Calculated properties

chlorine-doped GeO₂ in the rutile (P42/mnm) structure (Cl on 2.08% of O sites, 1.5×10²¹ Cl atoms per cm³), neutral dopants on a regular lattice, r2SCAN cell of the dopant-free crystal, SOC off by TASK on r2SCAN geometries (remark: not checked against measurements) → carrier group velocity at the Fermi surface divided by that of the pristine host band, corrected for the array's zone folding 0.99, Bloch character of the unfolded band at the Fermi energy 91 %, Cl contribution to the band at the Fermi level 2.2 %, contribution of the replaced host atom to the band at the Fermi surface before doping 0.9 %
amorphous oxide of Ga and Zn in the atomic ratio 1:2, Zn atom (bonded to 4 O; 3.61 Å from the defect) at interstitial H (charge -1; as H on metal; nearest metals Ga at 1.6 Å, Zn at 1.7 Å, Zn at 2.8 Å, Ga at 3.1 Å and Zn at 3.4 Å) by HSE06 on r2SCAN geometries (remark: such values missed their lab check; a learned potential made the glass; usually not the lowest form at this charge; includes a lasting rearrangement of the glass) → nuclear quadrupole coupling constant C_Q of ⁶⁷Zn -12.9 MHz
a free-standing (001) film of 6 cation layers cut from monoclinic (P21/c) Hf0.5Zr0.5O2, Hf and Zr in alternate planes, 2×1 cell, bare, doped with 2 Y for Hf and 1 O vacancy per 53 Å² cell, dopants in the middle layers by PBEsol on r2SCAN+rVV10 geometries (remark: not checked against measurements) → E_sol vs. Y₂O₃ (bixbyite, consumed) and HfO₂ (monoclinic, released) 0.531 eV per Y
hydroxylated α-cristobalite SiO₂(101) (single silanols, 4.9 OH/nm²), band of the antisymmetric Si-O stretch of O bonded to two Si (one mode per cell) at the reacting site after the step O-H* + SiMe3(OMe) → O-SiMe2(OMe)* + CH4, in-plane cell area of 1.6 nm² by rev-vdW-DF2 (remark: the product may have lower forms) → bond length averaged over the stretching bonds 1.621 angstrom
ordered In₀.₁₂₅Al₀.₈₇₅N (space group Cm), Sc-for-Al substitution, alloy with ordered site occupancy, 2a crystallographic site with 4 adjacent nitrogen atoms, 1.91 Å away on average, μ_i set to the energy per atom of each pure element by rev-vdW-DF2 with HSE06 band edges (remark: not checked against measurements) → ΔH_f (E_F = E_VBM + E_g/2) -0.08 eV, thermodynamically stable charge state at E_F = E_VBM + E_g/2 0.00 e
reaction Ni(CH2CHCH2)Cp(g) + 3 SiH3N(CH3)2(g) → NiSi2(s) + CpH(g) + SiH3CH2CHCH2(g) + 3 HN(CH3)2(g) + H2(g) by CCSD(T) with measured sublimation enthalpies and rev-vdW-DF2's formation energy of the solid → reaction enthalpy ΔH at T = 298 K -0.89 eV
first-formed intermediate of the etch step in which aqueous HF₂⁻ breaks the Si-N linkage of the silicon nitride model compound SiF₃-N(SiH₃)₂, no further explicit waters, etchant at 1 mol/L, associative path; at this point: adduct by ωB97M-V/SMD//B3LYP-D4 → WBI of the Si–N bond to the leaving group 0.74, charge of the central Si in Knizia's intrinsic atomic orbital scheme 2.00 e, intrinsic atomic orbital (IAO) charge of the departing nitrogen -1.34 e
Zn₂SiO₄ in non-crystalline form, reaction Zn-O + HCl → Zn-Cl + H-O of one molecule with one Zn-O bond, for one 2.04 Å bond chosen for a low-energy transition state, attacked Zn bonded to 5 O, leaving O bonded to 1 Si and 2 Zn at 104° and 125° to that bond by PBE0-D3(BJ) on r2SCAN+rVV10 geometries (remark: a learned potential made the glass) → computed E_g(Γ) before the molecule arrives 4.85 eV
amorphous In-Ga-Zn oxide (In:Ga:Zn = 2:3:1), Ga atom (bonded to 4 O; to 5 O without the defect; 3.99 Å from the defect) at an O vacancy (charge +2; the missing O was bonded to 1 In and 2 Ga; nearest metals Ga at 1.9 Å, Ga at 2.3 Å, In at 2.5 Å, In at 3.0 Å and Ga at 3.2 Å) by LAK on r2SCAN geometries (remark: such values missed their lab check; a learned potential made the glass) → ⁷¹Ga C_Q -21.3 MHz
hexagonal La2O3 (space group P-3m1), C on La's site, net spin 1 μB at charge -4 and 0 μB at charge -5 by HISS (remark: the same atoms are lower as another defect; an unsure charge correction; this method missed its lab check) → (4-/5-) transition level above the valence band 5.06 eV, (4-/5-) transition level below the conduction band 0.83 eV
amorphous In-Ga-Zn oxide (In:Ga:Zn = 3:1:1), O atom (bonded to 2 In and 1 Ga; 3.93 Å from the defect) at interstitial H (charge -1; as a hydroxyl; nearest metals Zn at 2.3 Å, In at 2.5 Å, Zn at 2.5 Å, In at 2.7 Å and In at 3.0 Å) by r²SCAN (remark: not checked against measurements; a learned potential made the glass; metals trap two of the electrons, and in HSE06 such forms are almost never as stable as charge +1; without the cell's charged background, about 0.2 eV higher per unit of positive charge; with the core hole its sign may differ) → initial-state O 1s binding energy relative to the average for oxygen in the defect-free film -0.32 eV, O 1s binding energy shift without final-state effects, relative to the same atom in the absence of the defect 0.02 eV
4H-carborundum, O interstitial defect neighboring a Si-on-C antisite, C_k site, net magnetic moment 1 μB when the charge is +1 and 0 μB when it is 0 by DD-r2SCAN (remark: one charge is never the lowest (negative U); such values missed their lab check) → free-to-bound emission linewidth at 0 K (electron capture in charge state +1) 0.47 eV, emission linewidth at 0 K for hole capture by the 0 charge state 0.36 eV
CoSi₂(111) (bare, Si-Co-Si termination), P atom (bonded to 3 Cl, and to Co of the surface) of intact adsorbed PCl3, surface concentration Γ = 0.91 nm⁻² by r2SCAN on r2SCAN+rVV10 geometries (remark: at best metastable, as a reacted form is lower) → ground-state Bader charge of P 1.51 e, q_Bader(P) with the core hole (hole charge included) 0.56 e, Bader electron gain ΔN of the adsorbate in response to core ionization (overestimates the transferred charge) 1.02
N dangling bond (backed by two Si) with O in place of the N near the interface of SiO2 on Si3N4, z = 0.4 Å into amorphous Si₃N₄, with z = 0 at interface 1 by HISS (remark: one site in one model; not checked against measurements) → passivation reaction energy (negative if exothermic) exchanging atoms with O₂ molecules and N₂ molecules, Fermi level at mid-gap of amorphous Si₃N₄ -4.06 eV
the reaction (CH3)3CNH2* → CH3C(CH2)(CH3)NH2* + H* on Rh(111) precovered with 3.0 CH2CHCH2 per nm², 1.01 nm² cell by r2SCAN+rVV10//rev-vdW-DF2 (remark: the same calculation in rev-vdW-DF2 missed its lab check on clean surfaces' barriers; the layer rearranges into a higher form than its reference, and a lower one may exist; the slab's lower magnetic state isn't used) → activation energy (E_a) relative to the adsorbed reactant state 0.87 eV
monolayer SnSSe on monolayer ZrS₂, Se-Sn-S from the bottom, in the stacking halfway between AbC AcB and AbC BaC, site letters run upward, cations lowercase and anions uppercase, layers constrained to equal in-plane lattice constants by optB86b-vdW (remark: not checked against measurements; sensitive to the choice of valence shells) → ΔE vs. AbC AcB stacking 20.56 meV per unit cell, vertical distance between the nearest atomic planes of adjacent layers 3.129 angstrom